Simulation summary

| Formula | Space group | System | Functional | Bulk modulus [GPa] |
|---|---|---|---|---|
| Al3Ga4InSb8 | R3m, #160 | - | PET-MAD-S 1.6 (machine-learned potential) | 48 |
| Br2Ca | Pnnm, #58 | on the lattice of CaCl2 | GGA-PBEsol | 47 |